Computed values

AlGeSe [R-3m] by a fit to the RPA's screening (on r2SCAN's bands) -> inverse screening length μ 1.17 Å⁻¹
NaBeAs [P63/mmc] by r2SCAN -> r2SCAN-BTE phonon thermal conductivity at 300 K, maximised over all directions 14.08 W/m-K, lattice thermal conductivity enhancement on isotopic purification at 300 K (r2SCAN) 0 %
Ca2W3O8 [Cm] by AMSET without the carriers' screening of phonons (r2SCAN's bands fitted to HSE06's, with spin-orbit coupling) -> ratio of POP to total scattering rate for holes in the pristine crystal at T = 900 K 93 %, ratio of the maximum p-type power factor along the best axis to the worst-axis power factor at the same carrier concentration (AMSET, 900 K) 30.6, peak thermoelectric power factor (PF) for holes along the most favorable axis calculated with AMSET at 900 K 3.4 μW/(cm K²), AMSET electrical conductivity at 900 K for a hole concentration of 10¹⁹ cm⁻³ 1 S/cm, hole mobility at p = 10¹⁹ cm⁻³ and 900 K (AMSET) 0.0 cm² V⁻¹ s⁻¹
EuLiSn [Pnma] by r2SCAN -> net magnetic moment μ 0.0 μB/atom